Simulation summary

- Nb4NiPt (P2/m): RPA@r2SCAN alloy formation enthalpy from the Fmmm parent compounds Nb2Pt and Nb2Ni -15.25 meV/atom